Computed values

| crystal | symmetry | system | method | remark | result | measured |
|---|---|---|---|---|---|---|
| Cd8S2Te5Se | P1 | - | GGA-PBEsol | - | computed bandgap 0.64 eV | - |
| TiTa2Mo3 | Cmm2 | - | SevenNet-l3i5 (machine-learned potential) | - | wavenumber of the lowest-lying optical phonon at the Brillouin zone centre (negative if imaginary) 39.60 cm⁻¹ | - |
| AlTi5 | P-6m2 | at 10 GPa | GGA-PBEsol | without LO-TO splitting | highest optical phonon frequency at Γ 367 cm⁻¹ | - |
| Mo6B3C | Amm2 | - | OFR2 | - | volume 11.2 Å³/atom | - |
| tetragonal AgAsIn2Te2 | I-4m2 | - | HSE06 | without LO-TO splitting | highest optical phonon frequency at Γ 208 cm⁻¹ | - |
| rhombohedral As3GaIn4Sb2 | R3m | at 1.5 GPa | r²SCAN | - | relative volume change -2.696 % | - |
| Mg2Zn3STe4 | R3m | - | PET-OMAD-S+D3(BJ) (machine-learned potential) | - | K_0 49 GPa | - |
| orthorhombic CGe3HfSi3 | Pmm2 | - | MACE-MPA-0 (machine-learned potential) | - | wavenumber of the lowest-lying optical phonon at the Brillouin zone centre (negative if imaginary) 49.63 cm⁻¹ | - |
| Ag6In | C2/m | on the lattice of Ag6Al | GGA-PBEsol | - | computed bandgap 0.00 eV | - |
| monoclinic InK2O4Tl | P2/m | - | LDA | - | electron band mass 0.29 mₑ | - |
| trigonal HgPb2S6Sn3 | P-31m | - | HSE06 | - | E_f -0.29 eV per atom | - |
| NbW3 | P4/mmm | - | HSE06 | - | computed bandgap 0.00 eV | - |
| Al3NPAs | Imm2 | - | BLYP | doubtful | harmonic mean of the directional hole effective masses 0.309 mₑ | - |
| orthorhombic S3Sc2 | Immm | on the lattice of Sc2Se3 | GGA-PBEsol | - | computed bandgap 1.32 eV | unstrained S3Sc2 (Fddd): band gap 2.8 eV |
| tetragonal Ba3O4Pt | I4/mmm | -0.5% biaxial strain in the (001) plane | LDA | - | volume 17.2 Å³/atom | - |
| triclinic Mg4S5Se3Zn4 | P1 | - | r²SCAN | - | electron band mass 0.22 mₑ | - |
| triclinic GaN2Sc | P1 | - | HSE06 | doubtful: it includes the strain energy of another functional's geometry | energy relative to the composition-weighted average of GaN and ScN in their F-43m forms 68.41 meV per atom | - |
| AuIrS2 | R-3m | - | r²SCAN | - | electron band mass 0.39 mₑ | - |
| Ga4P2AsSb | P3m1 | on the lattice of Al4P2AsSb | r²SCAN | - | wavenumber of the lowest-lying optical phonon at the Brillouin zone centre (negative if imaginary) 45.58 cm⁻¹ | - |
| triclinic GeHfO7SiSn | P1 | - | r²SCAN | - | volume 13.1 Å³/atom | - |
| monoclinic Al2Cu3GaS6 | C2/m | - | HSE06 | - | E_f -0.76 eV per atom | - |
| monoclinic Hf2NiS4 | Cm | - | N12 | - | volume 18.1 Å³/atom | - |
| CdZn2HgSeTe3 | Cm | +2% biaxial strain in the (001) plane | BEEF-vdW | - | computed direct band gap 0.193 eV | - |
| tetragonal Ga4GeO4 | I-4 | - | SevenNet-l3i5 (machine-learned potential) | without LO-TO splitting | highest optical phonon frequency at Γ 391 cm⁻¹ | - |
| tetragonal CoCu2NPd | P4/mmm | -3% biaxial strain in the (001) plane | AM05 | - | near-E_F spin polarization -63.75 %; largest on-site spin moment 1.310 Bohr magnetons; half-trace of the in-plane stress tensor (compression negative) -11.46 GPa | - |
| rhombohedral ScC3O6H3 | R3m | - | HSE06+BSE | - | binding energy of the lowest zero-momentum exciton 1.455 eV; photon energy of the first optically allowed exciton resonance 4.580 eV; BSE refractive index at 589 nm 1.939 | - |
| orthorhombic Al3As6GaIn2 | C222 | - | evGW@r2SCAN | - | computed bandgap 1.84 eV | - |
| orthorhombic Nb4Ti | Fmmm | - | r²SCAN | - | density of states within about 0.4 eV of the Fermi energy 1.414 states/eV per atom | - |
| Pb3Ge2Sn | Imm2 | - | LDA | - | computed bandgap 0.00 eV | - |
| orthorhombic Al2As6Ga3In | Pmm2 | on the lattice of InGa3Al2P6 | HSE12 | - | computed bandgap 1.88 eV | - |
| tetragonal Ba4GeP | P4/mmm | +3.6% shear strain between [110] and [001] | r²SCAN | - | computed bandgap 0.00 eV | - |
| PdCu4Sb | F-43m | +3.38% shear strain between [001] and [110] | PET-OMAD-S (machine-learned potential) | - | wavenumber of the lowest-lying optical phonon at the Brillouin zone centre (negative if imaginary) 17.47 cm⁻¹ | - |